Computed values

monoclinic Sc2Zr2Se3S3 in #6
functional: r2SCAN
formation energy per atom: -1.86 eV per atom

trigonal Nb5CrC3N3 in #156
functional: r2SCAN
cell volume per atom: 10.7 Å3/atom

PbZrO3 in Pbam, +2% biaxial strain in the (001) plane
functional: HSE06
calculated VBM–CBM gap: 3.87 eV

Cr3Pd in Pm-3n
functional: SevenNet-0 (machine-learned potential)
cell volume per atom: 12.8 Å3/atom

tetragonal Ga2Se2Te in #109, +0.5% (100) biaxial strain
functional: r2SCAN
remark: doubtful
CBM effective mass: 0.41 m₀

ZrSi2 in Cmcm, +2.25% uniaxial strain along [100]
functional: MVS
power reflection coefficient at 589 nm: 52.25 %
refractive index at a wavelength of 589 nm: 4.038
k at 589 nm: 2.906
refractive index at a wavelength of 193 nm: 1.926
k at 193 nm: 2.787
measured: unstrained ZrSi2 (Cmcm): refractive index = 3.544

monoclinic InAl4BN6 in #8
functional: HSE06
calculated VBM–CBM gap: 3.73 eV

tetragonal CrNi7 in #123
functional: r2SCAN
total magnetic moment per atom: 0.83 μB per atom

trigonal RaCd2P2 in #164
functional: PBEsol
cell volume per atom: 25.8 Å3/atom

tetragonal Rh8Au in #139, -3% (001) biaxial strain
functional: MACE-MPA-0 (machine-learned potential)
cell volume per atom: 14.1 Å3/atom

tetragonal Mn3Ni in #139
functional: TM
total magnetic moment per atom: 0.37 μB per atom

rhombohedral Sr2CoAl in #160
functional: PET-OMat-S (machine-learned potential)
C44: 2.53 GPa
Poisson's ratio νH in the Hill approximation: 0.388
polycrystalline P-wave velocity: 3.444 km/s
polycrystalline shear wave velocity: 1.473 km/s
θD from elastic constants: 156.3 K

trigonal Cd5ZnS4Te2 in #156
functional: HSE06
cell volume per atom: 27.6 Å3/atom

tetragonal YTi2N3 in #139
functional: PBEsol
cell volume per atom: 11.0 Å3/atom

monoclinic BaSrNH in #8, -2% (010) biaxial strain
functional: HSE06@PBE
calculated VBM–CBM gap: 2.87 eV

rhombohedral Ga5N4Sb in #160, +0.5% (0001) biaxial strain
functional: GFN1-xTB (tight binding)
cell volume per atom: 15.0 Å3/atom

tetragonal Cs4RbAuO2Te in #123, lattice parameters set to Cs4RbAuO2Se values
functional: SevenNet-0 (machine-learned potential)
G_Hill: 7.23 GPa
Young's modulus E in the Hill approximation: 19.13 GPa
C11: 32.17 GPa
C12: 7.84 GPa
C13: 11.55 GPa
C33: 36.61 GPa

orthorhombic Pb3SnSeTe2S in #25
functional: GW (G0W0 from HSE06)
remark: doubtful: the k-points may have missed a band edge, or a crossing of bands
calculated direct band gap: 0.605 eV

orthorhombic TiGe in #65
functional: HSE06
remark: without LO-TO splitting
highest optical phonon frequency at Γ: 298 1/cm

KMgBiI6 in P312, +0.5% biaxial strain in the (0001) plane
functional: PBEsol
remark: doubtful
mh* (harmonic average over directions): 2.214 m₀

monoclinic EuHf3Mn4Ge4 in #6
functional: PBE+U
cell volume per atom: 17.4 Å3/atom

tetragonal Li5PO in #123
functional: PBEsol
CBM effective mass: 0.49 m₀

ZrMoWO8 in Cm, -0.75% uniaxial strain along [010]
functional: GW (G0W0 from HSE06)
calculated VBM–CBM gap: 5.04 eV

η2-AlCu in #12, +1.5% (001) biaxial strain
functional: r2SCAN
longest Cu bond length in the first coordination shell: 2.714 Å
(001) out-of-plane strain: -0.937 %